Relaxed structures from a DFT study of an adlayer of acac on Al/Ru-terminated RuAl(110)

They can include metastable forms and reference structures, such as a clean host or a free molecule. Learned potentials proposed many of the starting structures, and made any amorphous part.

A slab (Al56C5H7O2Ru56), relaxed in rev-vdW-DF2 with the first 56 atoms held:
126
Lattice="14.6617 0 0 -4.8872 12.0953 0 0 0 27.5" pbc="T T F"
Al 3.665 0 6
Al 10.996 0 6
Ru 1.222 0.864 6
Ru 8.553 0.864 6
Al 6.109 1.728 6
Al 13.44 1.728 6
Ru 3.665 2.592 6
Ru 10.996 2.592 6
Al 1.222 3.456 6
Al 8.553 3.456 6
Ru -1.222 4.32 6
Ru 6.109 4.32 6
Al 3.665 5.184 6
Al 10.996 5.184 6
Ru 1.222 6.048 6
Ru 8.553 6.048 6
Al -1.222 6.912 6
Al 6.109 6.912 6
Ru 3.665 7.776 6
Ru 10.996 7.776 6
Al 1.222 8.639 6
Al 8.553 8.639 6
Ru -1.222 9.503 6
Ru 6.109 9.503 6
Al -3.665 10.367 6
Al 3.665 10.367 6
Ru 1.222 11.231 6
Ru 8.553 11.231 6
Al 0 0 8.116
Al 7.331 0 8.116
Ru 4.887 0.864 8.116
Ru 12.218 0.864 8.116
Al 2.444 1.728 8.116
Al 9.774 1.728 8.116
Ru 0 2.592 8.116
Ru 7.331 2.592 8.116
Al 4.887 3.456 8.116
Al 12.218 3.456 8.116
Ru 2.444 4.32 8.116
Ru 9.774 4.32 8.116
Al 0 5.184 8.116
Al 7.331 5.184 8.116
Ru -2.444 6.048 8.116
Ru 4.887 6.048 8.116
Al 2.444 6.912 8.116
Al 9.774 6.912 8.116
Ru 0 7.776 8.116
Ru 7.331 7.776 8.116
Al -2.444 8.639 8.116
Al 4.887 8.639 8.116
Ru 2.444 9.503 8.116
Ru 9.774 9.503 8.116
Al 0 10.367 8.116
Al 7.331 10.367 8.116
Ru -2.444 11.231 8.116
Ru 4.887 11.231 8.116
Al 3.673 0.005 10.209
Al 10.988 -0.001 10.194
Ru 1.231 0.865 10.21
Ru 8.544 0.857 10.202
Al 6.102 1.724 10.205
Al 13.452 1.73 10.193
Ru 3.662 2.594 10.208
Al 1.219 3.463 10.209
Al 8.545 3.454 10.185
Ru -1.234 4.322 10.243
Ru 6.098 4.312 10.207
Al 3.662 5.182 10.204
Ru 8.551 6.039 10.225
Ru 1.225 6.052 10.212
Al -1.207 6.915 10.165
Al 6.104 6.902 10.192
Ru 3.666 7.771 10.204
Ru 10.986 7.774 10.249
Al 1.234 8.647 10.199
Al 8.548 8.647 10.22
Ru -1.207 9.515 10.191
Ru 6.103 9.5 10.206
Al -3.679 10.366 10.226
Al 3.663 10.365 10.211
Ru 1.226 11.234 10.211
Ru 8.553 11.231 10.221
Ru 11.01 2.602 10.279
Al 11.009 5.195 10.275
Ru 12.258 0.825 12.272
Ru 4.898 0.862 12.313
Al 2.46 1.734 12.341
Al 9.76 1.692 12.318
Ru 0.002 2.563 12.298
Ru 7.34 2.575 12.279
Al 4.897 3.443 12.339
Ru 2.463 4.314 12.307
Al 0.032 5.158 12.331
Al 7.314 5.166 12.309
Ru 4.879 6.041 12.299
Al 2.447 6.913 12.336
Al 9.68 6.887 12.327
Ru 0.02 7.77 12.268
Ru 7.239 7.794 12.276
Al -2.412 8.681 12.264
Al 4.834 8.65 12.336
Ru 2.43 9.505 12.312
Al 0.006 10.362 12.338
Al 7.318 10.354 12.323
Ru -2.412 11.239 12.3
Ru 4.89 11.238 12.301
Al -4.85 12.052 12.325
Ru 9.767 4.378 12.381
Ru -2.349 6.134 12.405
Ru 9.741 9.487 12.354
Al 2.45 12.089 12.354
Al 12.263 3.452 12.457
O 11.005 3.494 13.937
O 10.145 7.667 13.931
C 10.539 4.745 14.325
C 11.409 7.185 14.288
C 11.617 5.768 14.395
H -2.478 9.147 14.857
H -2.196 5.478 15.032
C -2.518 8.11 15.231
H 8.779 3.928 15.289
H -1.491 7.763 15.412
C 9.537 4.705 15.456
H 9.041 5.679 15.556
H -3.069 8.135 16.188
H 10.067 4.486 16.402

A slab (Al56C5H7O2Ru56), relaxed in rev-vdW-DF2 with the first 56 atoms held:
126
Lattice="14.6617 0 0 -4.8872 12.0953 0 0 0 27.5" pbc="T T F"
Al 3.665 0 6
Al 10.996 0 6
Ru 1.222 0.864 6
Ru 8.553 0.864 6
Al 6.109 1.728 6
Al 13.44 1.728 6
Ru 3.665 2.592 6
Ru 10.996 2.592 6
Al 1.222 3.456 6
Al 8.553 3.456 6
Ru -1.222 4.32 6
Ru 6.109 4.32 6
Al 3.665 5.184 6
Al 10.996 5.184 6
Ru 1.222 6.048 6
Ru 8.553 6.048 6
Al -1.222 6.912 6
Al 6.109 6.912 6
Ru 3.665 7.776 6
Ru 10.996 7.776 6
Al 1.222 8.639 6
Al 8.553 8.639 6
Ru -1.222 9.503 6
Ru 6.109 9.503 6
Al -3.665 10.367 6
Al 3.665 10.367 6
Ru 1.222 11.231 6
Ru 8.553 11.231 6
Al 0 0 8.116
Al 7.331 0 8.116
Ru 4.887 0.864 8.116
Ru 12.218 0.864 8.116
Al 2.444 1.728 8.116
Al 9.774 1.728 8.116
Ru 0 2.592 8.116
Ru 7.331 2.592 8.116
Al 4.887 3.456 8.116
Al 12.218 3.456 8.116
Ru 2.444 4.32 8.116
Ru 9.774 4.32 8.116
Al 0 5.184 8.116
Al 7.331 5.184 8.116
Ru -2.444 6.048 8.116
Ru 4.887 6.048 8.116
Al 2.444 6.912 8.116
Al 9.774 6.912 8.116
Ru 0 7.776 8.116
Ru 7.331 7.776 8.116
Al -2.444 8.639 8.116
Al 4.887 8.639 8.116
Ru 2.444 9.503 8.116
Ru 9.774 9.503 8.116
Al 0 10.367 8.116
Al 7.331 10.367 8.116
Ru -2.444 11.231 8.116
Ru 4.887 11.231 8.116
Al 10.987 0.005 10.207
Ru 1.224 0.865 10.211
Ru 8.556 0.872 10.213
Al 6.113 1.729 10.201
Al 13.444 1.732 10.213
Ru 3.661 2.578 10.206
Ru 11.005 2.601 10.21
Al 1.216 3.447 10.2
Al 8.552 3.459 10.203
Ru -1.22 4.32 10.211
Ru 6.104 4.322 10.229
Al 3.653 5.165 10.186
Al 11.006 5.193 10.202
Ru 1.211 6.035 10.21
Ru 8.569 6.062 10.219
Al -1.225 6.907 10.211
Ru 11 7.783 10.208
Al 1.21 8.617 10.178
Al 8.554 8.64 10.205
Ru -1.223 9.499 10.201
Al -3.66 10.372 10.194
Al 3.673 10.389 10.224
Ru 1.22 11.225 10.214
Ru 8.563 11.241 10.189
Al -1.224 12.089 10.213
Al 6.143 6.92 10.268
Ru 3.668 7.763 10.267
Ru 6.09 9.496 10.264
Ru 2.289 9.573 12.239
Al 7.354 0.032 12.33
Al 14.633 0.023 12.338
Ru 4.903 0.86 12.302
Ru 12.215 0.862 12.294
Al 9.768 1.749 12.317
Ru 0.02 2.599 12.31
Ru 7.328 2.595 12.308
Al 4.862 3.425 12.318
Al 12.247 3.45 12.346
Ru 2.421 4.319 12.273
Ru 9.809 4.327 12.294
Al 7.397 5.161 12.299
Ru 4.973 5.96 12.334
Ru 12.216 6.043 12.31
Al 9.784 6.933 12.333
Ru 0.014 7.773 12.299
Al -2.429 8.632 12.331
Ru 9.812 9.524 12.281
Al -0.115 10.391 12.346
Al 7.388 10.361 12.262
Ru -2.497 11.24 12.31
Ru 4.911 11.287 12.341
Al 2.459 1.718 12.35
Al -0.013 5.186 12.354
Al 2.428 6.893 12.357
Al 4.717 8.703 12.385
Ru 7.359 7.787 12.474
O 4.092 7.393 13.72
O 5.375 9.656 13.857
C 6.539 8.964 14.249
C 5.168 6.746 14.319
C 6.418 7.529 14.411
H 7.595 10.754 14.913
H 7.156 7.078 15.085
H 3.925 5.223 15.201
C 7.367 9.733 15.258
C 4.805 5.829 15.456
H 8.316 9.219 15.462
H 5.641 5.155 15.689
H 6.788 9.823 16.194
H 4.579 6.427 16.357

A slab (Al56C5H7O2Ru56), relaxed in rev-vdW-DF2 with the first 56 atoms held:
126
Lattice="14.6617 0 0 -4.8872 12.0953 0 0 0 27.5" pbc="T T F"
Al 3.665 0 6
Al 10.996 0 6
Ru 1.222 0.864 6
Ru 8.553 0.864 6
Al 6.109 1.728 6
Al 13.44 1.728 6
Ru 3.665 2.592 6
Ru 10.996 2.592 6
Al 1.222 3.456 6
Al 8.553 3.456 6
Ru -1.222 4.32 6
Ru 6.109 4.32 6
Al 3.665 5.184 6
Al 10.996 5.184 6
Ru 1.222 6.048 6
Ru 8.553 6.048 6
Al -1.222 6.912 6
Al 6.109 6.912 6
Ru 3.665 7.776 6
Ru 10.996 7.776 6
Al 1.222 8.639 6
Al 8.553 8.639 6
Ru -1.222 9.503 6
Ru 6.109 9.503 6
Al -3.665 10.367 6
Al 3.665 10.367 6
Ru 1.222 11.231 6
Ru 8.553 11.231 6
Al 0 0 8.116
Al 7.331 0 8.116
Ru 4.887 0.864 8.116
Ru 12.218 0.864 8.116
Al 2.444 1.728 8.116
Al 9.774 1.728 8.116
Ru 0 2.592 8.116
Ru 7.331 2.592 8.116
Al 4.887 3.456 8.116
Al 12.218 3.456 8.116
Ru 2.444 4.32 8.116
Ru 9.774 4.32 8.116
Al 0 5.184 8.116
Al 7.331 5.184 8.116
Ru -2.444 6.048 8.116
Ru 4.887 6.048 8.116
Al 2.444 6.912 8.116
Al 9.774 6.912 8.116
Ru 0 7.776 8.116
Ru 7.331 7.776 8.116
Al -2.444 8.639 8.116
Al 4.887 8.639 8.116
Ru 2.444 9.503 8.116
Ru 9.774 9.503 8.116
Al 0 10.367 8.116
Al 7.331 10.367 8.116
Ru -2.444 11.231 8.116
Ru 4.887 11.231 8.116
Al 3.663 0 10.208
Al 11.004 0.02 10.21
Ru 1.231 0.873 10.2
Ru 8.547 0.851 10.225
Al 6.103 1.722 10.196
Al 13.455 1.738 10.191
Ru 3.662 2.589 10.207
Ru 11.014 2.596 10.227
Al 1.228 3.461 10.206
Al 8.556 3.455 10.205
Ru -1.215 4.329 10.21
Ru 6.107 4.315 10.203
Al 3.662 5.179 10.211
Al 10.992 5.184 10.205
Ru 1.222 6.048 10.212
Ru 8.548 6.054 10.215
Al -1.219 6.917 10.207
Al 6.092 6.918 10.186
Ru 3.659 7.77 10.213
Ru 11 7.779 10.206
Al 1.216 8.635 10.205
Al 8.547 8.648 10.192
Ru -1.222 9.504 10.209
Al -3.661 10.383 10.187
Al 3.642 10.357 10.196
Ru 1.209 11.225 10.202
Ru 6.094 9.541 10.309
Ru 8.537 11.226 10.29
Al 0.038 0.01 12.312
Ru 4.875 0.861 12.303
Ru 12.158 0.913 12.338
Al 2.443 1.717 12.346
Al 9.715 1.782 12.279
Ru 0.015 2.585 12.286
Ru 7.282 2.571 12.299
Al 4.858 3.445 12.342
Al 12.227 3.464 12.334
Ru 2.439 4.308 12.313
Ru 9.777 4.33 12.311
Al 7.334 5.1 12.349
Al 0.012 5.171 12.349
Ru -2.418 6.034 12.302
Ru 4.915 6.024 12.296
Al 2.474 6.878 12.349
Ru 7.403 7.648 12.252
Ru 0.03 7.752 12.31
Al -2.38 8.612 12.34
Ru 2.435 9.461 12.285
Ru 9.851 9.454 12.266
Al -0.002 10.359 12.342
Ru -2.45 11.214 12.302
Al 2.392 12.076 12.309
Al 9.84 6.885 12.356
Al 4.908 8.559 12.372
Ru 4.803 11.3 12.365
Al 7.378 10.235 12.502
O 5.718 9.748 13.78
O 7.8 11.504 13.865
C 11.79 0.336 14.348
C 4.926 10.723 14.384
C 5.481 12.04 14.427
H 3.179 9.497 14.712
H 9.755 0.671 14.973
H 13.346 1.551 15.208
C 3.803 10.242 15.247
C 12.334 1.203 15.456
H 3.161 11.081 15.548
H 11.69 2.078 15.618
H 4.203 9.755 16.154
H 12.378 0.623 16.396

A slab (Al56C5H7O2Ru56), relaxed in rev-vdW-DF2 with the first 56 atoms held:
126
Lattice="14.6617 0 0 -4.8872 12.0953 0 0 0 27.5" pbc="T T F"
Al 3.665 0 6
Al 10.996 0 6
Ru 1.222 0.864 6
Ru 8.553 0.864 6
Al 6.109 1.728 6
Al 13.44 1.728 6
Ru 3.665 2.592 6
Ru 10.996 2.592 6
Al 1.222 3.456 6
Al 8.553 3.456 6
Ru -1.222 4.32 6
Ru 6.109 4.32 6
Al 3.665 5.184 6
Al 10.996 5.184 6
Ru 1.222 6.048 6
Ru 8.553 6.048 6
Al -1.222 6.912 6
Al 6.109 6.912 6
Ru 3.665 7.776 6
Ru 10.996 7.776 6
Al 1.222 8.639 6
Al 8.553 8.639 6
Ru -1.222 9.503 6
Ru 6.109 9.503 6
Al -3.665 10.367 6
Al 3.665 10.367 6
Ru 1.222 11.231 6
Ru 8.553 11.231 6
Al 0 0 8.116
Al 7.331 0 8.116
Ru 4.887 0.864 8.116
Ru 12.218 0.864 8.116
Al 2.444 1.728 8.116
Al 9.774 1.728 8.116
Ru 0 2.592 8.116
Ru 7.331 2.592 8.116
Al 4.887 3.456 8.116
Al 12.218 3.456 8.116
Ru 2.444 4.32 8.116
Ru 9.774 4.32 8.116
Al 0 5.184 8.116
Al 7.331 5.184 8.116
Ru -2.444 6.048 8.116
Ru 4.887 6.048 8.116
Al 2.444 6.912 8.116
Al 9.774 6.912 8.116
Ru 0 7.776 8.116
Ru 7.331 7.776 8.116
Al -2.444 8.639 8.116
Al 4.887 8.639 8.116
Ru 2.444 9.503 8.116
Ru 9.774 9.503 8.116
Al 0 10.367 8.116
Al 7.331 10.367 8.116
Ru -2.444 11.231 8.116
Ru 4.887 11.231 8.116
Al 11 0.005 10.211
Ru 1.203 0.855 10.198
Ru 8.559 0.868 10.203
Al 6.118 1.745 10.201
Al 13.428 1.723 10.211
Ru 10.992 2.595 10.209
Al 1.216 3.457 10.216
Al 8.545 3.461 10.2
Ru -1.225 4.31 10.206
Al 3.659 5.182 10.207
Al 11.002 5.183 10.208
Ru 1.226 6.043 10.247
Ru 8.564 6.046 10.206
Al -1.225 6.898 10.197
Al 6.146 6.933 10.168
Ru 10.995 7.771 10.205
Al 1.216 8.632 10.195
Al 8.558 8.642 10.201
Ru -1.228 9.495 10.201
Ru 6.112 9.513 10.216
Al -3.672 10.362 10.211
Al 3.671 10.372 10.189
Ru 1.218 11.237 10.218
Ru 8.549 11.228 10.209
Al -1.238 12.092 10.192
Ru 3.656 2.611 10.288
Ru 6.096 4.332 10.252
Ru 3.682 7.774 10.262
Al 7.385 0.057 12.348
Ru 4.942 0.769 12.258
Ru 12.218 0.858 12.315
Al 2.443 1.667 12.302
Al 9.796 1.712 12.34
Ru -0.001 2.542 12.291
Ru 7.364 2.607 12.311
Al 12.229 3.45 12.343
Ru 9.789 4.304 12.302
Al -0.022 5.153 12.321
Al 7.371 5.203 12.326
Ru 4.928 5.96 12.286
Ru -2.439 6.051 12.307
Al 9.777 6.902 12.336
Al 2.383 6.999 12.341
Ru -0.052 7.773 12.296
Ru 7.33 7.797 12.277
Al -2.49 8.641 12.335
Ru 9.752 9.493 12.311
Ru 2.383 9.612 12.257
Al -0.06 10.327 12.349
Ru -2.459 11.226 12.304
Ru 4.889 11.204 12.3
Al 9.765 12.069 12.345
Al 4.939 3.388 12.437
Ru 2.421 4.382 12.425
Al 4.876 8.643 12.391
Al 7.328 10.377 12.354
O 3.875 7.311 13.672
O 3.662 3.09 13.901
C 4.187 6.048 14.244
C 2.901 5.316 14.406
C 2.728 3.902 14.489
H 1.398 2.292 15.032
H 2.141 5.879 14.969
H 6.015 6.715 15.182
C 1.777 3.242 15.438
C 5.135 6.1 15.416
H 0.927 3.903 15.654
H 5.475 5.085 15.666
H 4.623 6.523 16.299
H 2.3 3.026 16.386

A slab (Al56C10H14O4Ru56), relaxed in rev-vdW-DF2 with the first 56 atoms held:
140
Lattice="14.6617 0 0 -4.8872 12.0953 0 0 0 27.5" pbc="T T F"
Al 3.665 0 6
Al 10.996 0 6
Ru 1.222 0.864 6
Ru 8.553 0.864 6
Al 6.109 1.728 6
Al 13.44 1.728 6
Ru 3.665 2.592 6
Ru 10.996 2.592 6
Al 1.222 3.456 6
Al 8.553 3.456 6
Ru -1.222 4.32 6
Ru 6.109 4.32 6
Al 3.665 5.184 6
Al 10.996 5.184 6
Ru 1.222 6.048 6
Ru 8.553 6.048 6
Al -1.222 6.912 6
Al 6.109 6.912 6
Ru 3.665 7.776 6
Ru 10.996 7.776 6
Al 1.222 8.639 6
Al 8.553 8.639 6
Ru -1.222 9.503 6
Ru 6.109 9.503 6
Al -3.665 10.367 6
Al 3.665 10.367 6
Ru 1.222 11.231 6
Ru 8.553 11.231 6
Al 0 0 8.116
Al 7.331 0 8.116
Ru 4.887 0.864 8.116
Ru 12.218 0.864 8.116
Al 2.444 1.728 8.116
Al 9.774 1.728 8.116
Ru 0 2.592 8.116
Ru 7.331 2.592 8.116
Al 4.887 3.456 8.116
Al 12.218 3.456 8.116
Ru 2.444 4.32 8.116
Ru 9.774 4.32 8.116
Al 0 5.184 8.116
Al 7.331 5.184 8.116
Ru -2.444 6.048 8.116
Ru 4.887 6.048 8.116
Al 2.444 6.912 8.116
Al 9.774 6.912 8.116
Ru 0 7.776 8.116
Ru 7.331 7.776 8.116
Al -2.444 8.639 8.116
Al 4.887 8.639 8.116
Ru 2.444 9.503 8.116
Ru 9.774 9.503 8.116
Al 0 10.367 8.116
Al 7.331 10.367 8.116
Ru -2.444 11.231 8.116
Ru 4.887 11.231 8.116
Al 3.673 0.011 10.23
Al 11.008 0.005 10.201
Ru 1.202 0.851 10.187
Ru 8.572 0.877 10.187
Al 6.102 1.717 10.23
Al 13.429 1.723 10.201
Ru 11 2.595 10.205
Al 1.201 3.456 10.16
Al 8.567 3.468 10.191
Ru -1.235 4.314 10.202
Ru 6.122 4.327 10.22
Al 10.991 5.18 10.199
Ru 8.559 6.058 10.203
Al -1.222 6.908 10.187
Al 6.11 6.915 10.187
Ru 10.99 7.765 10.203
Al 8.559 8.643 10.199
Ru -1.235 9.496 10.22
Ru 6.123 9.509 10.202
Al -3.68 10.355 10.19
Al 3.686 10.367 10.16
Ru 8.549 11.228 10.205
Ru 3.679 2.598 10.254
Al 3.671 5.173 10.271
Ru 1.253 6.062 10.315
Ru 3.634 7.761 10.315
Al 1.216 8.649 10.271
Ru 1.208 11.225 10.254
Al 7.365 0.038 12.256
Al 14.612 0.021 12.343
Ru 12.218 0.864 12.313
Al 2.41 1.689 12.256
Al 9.824 1.707 12.342
Ru -0.014 2.604 12.267
Ru 7.445 2.583 12.263
Al 5.002 3.431 12.323
Ru 9.794 4.318 12.306
Al -0.04 5.171 12.312
Al 7.369 5.199 12.312
Ru 12.205 6.035 12.277
Al 9.774 6.912 12.338
Ru 7.344 7.788 12.277
Al -2.482 8.624 12.312
Al 4.928 8.652 12.312
Ru 9.755 9.505 12.306
Al -0.115 10.393 12.323
Ru -2.558 11.24 12.263
Ru 4.901 11.219 12.267
Ru 4.887 0.864 12.378
Al 12.223 3.445 12.352
Ru 2.388 4.229 12.385
Ru 4.938 5.951 12.379
Ru -0.051 7.872 12.379
Ru 2.5 9.594 12.385
Al 7.326 10.378 12.352
Al 2.444 6.911 12.654
O 4.517 2.642 13.928
O 0.37 11.181 13.928
O 3.834 6.819 14.018
O 1.053 7.005 14.018
C 3.249 3.145 14.258
C 4.226 5.534 14.343
C 0.661 8.29 14.343
C 1.638 10.678 14.258
C 3.089 4.571 14.374
C 1.798 9.253 14.374
H 7.322 0.53 14.848
H 2.452 1.198 14.849
H 2.247 4.895 15.005
H 2.641 8.928 15.005
C 2.495 2.241 15.207
C 2.393 11.583 15.207
H 6.046 6.203 15.305
H -1.158 7.621 15.304
H 1.468 2.599 15.367
H 3.419 11.224 15.366
H 5.687 4.458 15.506
C 5.247 5.463 15.454
C -0.36 8.36 15.454
H -0.799 9.365 15.506
H 3.033 2.228 16.172
H 1.855 11.595 16.172
H 4.746 5.673 16.418
H 0.142 8.15 16.417

A slab (Al56C10H14O4Ru56), relaxed in rev-vdW-DF2 with the first 56 atoms held:
140
Lattice="14.6617 0 0 -4.8872 12.0953 0 0 0 27.5" pbc="T T F"
Al 3.665 0 6
Al 10.996 0 6
Ru 1.222 0.864 6
Ru 8.553 0.864 6
Al 6.109 1.728 6
Al 13.44 1.728 6
Ru 3.665 2.592 6
Ru 10.996 2.592 6
Al 1.222 3.456 6
Al 8.553 3.456 6
Ru -1.222 4.32 6
Ru 6.109 4.32 6
Al 3.665 5.184 6
Al 10.996 5.184 6
Ru 1.222 6.048 6
Ru 8.553 6.048 6
Al -1.222 6.912 6
Al 6.109 6.912 6
Ru 3.665 7.776 6
Ru 10.996 7.776 6
Al 1.222 8.639 6
Al 8.553 8.639 6
Ru -1.222 9.503 6
Ru 6.109 9.503 6
Al -3.665 10.367 6
Al 3.665 10.367 6
Ru 1.222 11.231 6
Ru 8.553 11.231 6
Al 0 0 8.116
Al 7.331 0 8.116
Ru 4.887 0.864 8.116
Ru 12.218 0.864 8.116
Al 2.444 1.728 8.116
Al 9.774 1.728 8.116
Ru 0 2.592 8.116
Ru 7.331 2.592 8.116
Al 4.887 3.456 8.116
Al 12.218 3.456 8.116
Ru 2.444 4.32 8.116
Ru 9.774 4.32 8.116
Al 0 5.184 8.116
Al 7.331 5.184 8.116
Ru -2.444 6.048 8.116
Ru 4.887 6.048 8.116
Al 2.444 6.912 8.116
Al 9.774 6.912 8.116
Ru 0 7.776 8.116
Ru 7.331 7.776 8.116
Al -2.444 8.639 8.116
Al 4.887 8.639 8.116
Ru 2.444 9.503 8.116
Ru 9.774 9.503 8.116
Al 0 10.367 8.116
Al 7.331 10.367 8.116
Ru -2.444 11.231 8.116
Ru 4.887 11.231 8.116
Al 3.646 0.002 10.219
Al 10.998 0.006 10.198
Ru 1.216 0.861 10.206
Ru 8.573 0.884 10.192
Al 6.108 1.74 10.214
Al 13.439 1.73 10.214
Ru 3.665 2.577 10.211
Ru 11.006 2.601 10.208
Al 1.21 3.447 10.18
Al 8.555 3.463 10.207
Ru -1.232 4.31 10.199
Ru 6.109 4.33 10.228
Al 3.66 5.171 10.186
Al 10.999 5.187 10.196
Ru 8.567 6.062 10.212
Al -1.234 6.904 10.191
Ru 10.991 7.774 10.204
Al 1.193 8.619 10.217
Al 8.552 8.638 10.203
Ru -1.227 9.497 10.222
Al -3.669 10.36 10.175
Al 3.699 10.409 10.193
Ru 1.191 11.236 10.247
Ru 8.563 11.239 10.185
Ru 1.226 6.044 10.285
Al 6.139 6.93 10.259
Ru 3.646 7.781 10.317
Ru 6.094 9.494 10.261
Al 7.395 0.049 12.247
Al 14.585 0.04 12.342
Ru 4.877 0.851 12.328
Ru 12.196 0.859 12.298
Al 2.448 1.684 12.331
Al 9.766 1.756 12.323
Ru 0.028 2.612 12.3
Ru 7.347 2.594 12.308
Al 4.884 3.401 12.314
Ru 2.432 4.249 12.251
Ru 9.826 4.331 12.3
Al -0.041 5.161 12.322
Al 7.426 5.159 12.301
Ru 5.01 5.938 12.321
Ru 12.216 6.015 12.288
Al 9.786 6.93 12.331
Al -2.444 8.599 12.312
Ru 9.812 9.524 12.279
Ru 2.371 9.609 12.271
Al 7.394 10.353 12.262
Ru -2.577 11.239 12.274
Ru 4.946 11.29 12.32
Al 12.253 3.431 12.358
Ru -0.002 7.849 12.37
Al 4.766 8.696 12.409
Al -0.19 10.372 12.367
Al 2.494 6.835 12.513
Ru 7.368 7.78 12.468
O 4.153 7.341 13.744
O 1.226 6.957 13.949
O 5.398 9.629 13.904
O 0.379 11.142 13.954
C 5.233 6.684 14.319
C 0.779 8.223 14.311
C 6.57 8.928 14.267
C 1.862 9.24 14.32
C 1.645 10.656 14.26
C 6.47 7.489 14.418
H 7.319 0.511 14.844
H 2.766 8.947 14.875
H 7.631 10.715 14.93
H 7.219 7.043 15.083
H 3.997 5.152 15.198
C 2.434 11.556 15.181
H -0.977 7.448 15.313
C 7.412 9.69 15.269
H 3.474 11.214 15.277
C 4.879 5.756 15.451
C -0.204 8.215 15.458
H 8.365 9.177 15.455
H -0.683 9.199 15.553
H 5.717 5.081 15.673
H 6.848 9.769 16.216
H 1.949 11.534 16.174
H 4.659 6.346 16.361
H 0.339 8 16.397

A slab (Al56C10H14O4Ru56), relaxed in rev-vdW-DF2 with the first 56 atoms held:
140
Lattice="14.6617 0 0 -4.8872 12.0953 0 0 0 27.5" pbc="T T F"
Al 3.665 0 6
Al 10.996 0 6
Ru 1.222 0.864 6
Ru 8.553 0.864 6
Al 6.109 1.728 6
Al 13.44 1.728 6
Ru 3.665 2.592 6
Ru 10.996 2.592 6
Al 1.222 3.456 6
Al 8.553 3.456 6
Ru -1.222 4.32 6
Ru 6.109 4.32 6
Al 3.665 5.184 6
Al 10.996 5.184 6
Ru 1.222 6.048 6
Ru 8.553 6.048 6
Al -1.222 6.912 6
Al 6.109 6.912 6
Ru 3.665 7.776 6
Ru 10.996 7.776 6
Al 1.222 8.639 6
Al 8.553 8.639 6
Ru -1.222 9.503 6
Ru 6.109 9.503 6
Al -3.665 10.367 6
Al 3.665 10.367 6
Ru 1.222 11.231 6
Ru 8.553 11.231 6
Al 0 0 8.116
Al 7.331 0 8.116
Ru 4.887 0.864 8.116
Ru 12.218 0.864 8.116
Al 2.444 1.728 8.116
Al 9.774 1.728 8.116
Ru 0 2.592 8.116
Ru 7.331 2.592 8.116
Al 4.887 3.456 8.116
Al 12.218 3.456 8.116
Ru 2.444 4.32 8.116
Ru 9.774 4.32 8.116
Al 0 5.184 8.116
Al 7.331 5.184 8.116
Ru -2.444 6.048 8.116
Ru 4.887 6.048 8.116
Al 2.444 6.912 8.116
Al 9.774 6.912 8.116
Ru 0 7.776 8.116
Ru 7.331 7.776 8.116
Al -2.444 8.639 8.116
Al 4.887 8.639 8.116
Ru 2.444 9.503 8.116
Ru 9.774 9.503 8.116
Al 0 10.367 8.116
Al 7.331 10.367 8.116
Ru -2.444 11.231 8.116
Ru 4.887 11.231 8.116
Al 3.683 0.026 10.177
Ru 8.538 0.852 10.197
Al 6.105 1.726 10.206
Ru 3.673 2.607 10.206
Al 8.543 3.449 10.188
Al 1.225 3.475 10.186
Ru 6.101 4.309 10.208
Al 3.67 5.189 10.198
Ru 8.544 6.03 10.225
Ru 1.234 6.06 10.208
Al -1.205 6.915 10.161
Al 6.1 6.896 10.193
Ru 3.666 7.771 10.204
Al 1.235 8.648 10.203
Al 8.558 8.642 10.214
Ru -1.204 9.521 10.191
Ru 6.095 9.488 10.184
Al -3.683 10.346 10.234
Al 3.659 10.361 10.198
Ru 1.226 11.234 10.203
Al 6.098 12.092 10.186
Ru 1.225 0.874 10.268
Al 13.423 1.727 10.258
Ru 10.995 2.588 10.279
Ru -1.229 4.322 10.256
Al 11.008 5.184 10.271
Ru 10.984 7.759 10.25
Ru 8.576 11.243 10.277
Ru -2.271 11.185 12.235
Ru 4.885 0.859 12.306
Al 9.75 1.673 12.303
Ru 7.338 2.572 12.284
Ru -0.073 2.657 12.343
Ru 2.479 4.309 12.276
Al 0.046 5.191 12.314
Al 7.303 5.16 12.319
Ru 4.872 6.035 12.304
Al 2.443 6.914 12.349
Al 9.686 6.893 12.325
Ru 0.016 7.769 12.271
Ru 7.24 7.778 12.263
Al 4.866 8.631 12.339
Al -2.422 8.654 12.259
Ru 2.479 9.491 12.313
Al 0.106 10.33 12.347
Al 7.282 10.342 12.255
Ru 4.861 11.216 12.275
Al 2.439 12.087 12.347
Ru 12.215 0.795 12.423
Al 2.473 1.748 12.351
Al 4.907 3.442 12.353
Al 12.196 3.466 12.418
Ru 9.755 4.383 12.393
Ru -2.357 6.129 12.398
Ru 9.734 9.447 12.359
Al -4.696 12.001 12.41
O 0.764 1.236 13.752
O 10.134 7.673 13.944
O 9.29 11.055 13.888
O 10.998 3.521 13.965
C 8.104 11.733 14.23
C -0.328 1.869 14.325
C 10.534 4.774 14.334
C 11.402 7.207 14.292
C 13.085 1.077 14.379
C 11.617 5.793 14.391
H -2.501 9.177 14.853
H 7.067 9.932 14.892
H 12.312 1.535 15.009
H -2.187 5.503 15.019
H 0.873 3.403 15.247
C -2.525 8.14 15.228
C 7.258 10.965 15.225
H 8.768 3.979 15.307
H -1.493 7.803 15.401
H 6.291 11.461 15.386
C -0.005 2.785 15.475
C 9.534 4.75 15.468
H 9.047 5.73 15.561
H -0.859 3.443 15.692
H -3.072 8.156 16.189
H 7.806 10.905 16.182
H 0.203 2.186 16.381
H 10.064 4.534 16.416
